formula, case, theory, remark, result
an O vacancy with 2 N in place of 2 O beside it near the interface of amorphous HfO2 on amorphous In3GaZn2O8, 0.5 Å into the amorphous In3GaZn2O8 from interface 1, HSE06, one site in one model; this method missed its lab check, "67Zn isotropic hyperfine interaction at the main spin-bearing atom, charge state -1 282.7 MHz"
O vacancy near the amorphous Al2O3/amorphous InGaZn4O7 interface, "0.2 Å into the amorphous Al2O3 from interface 1, at a site bonded to 1 Al + 1 Ga + 2 Zn", HSE06, one site in one model; this method missed its lab check, "67Zn isotropic hyperfine interaction at the main spin-bearing atom, charge state +1 289.6 MHz"
V_O + 2 H near the a-Al2O3/a-InGaZnO4 interface, 1.6 Å into the amorphous InGaZnO4 from interface 2, HSE06, one site in one model; the passivant doesn't stay bonded at the defect; this method missed its lab check, "67Zn isotropic hyperfine interaction at the main spin-bearing atom, charge state +1 554.1 MHz"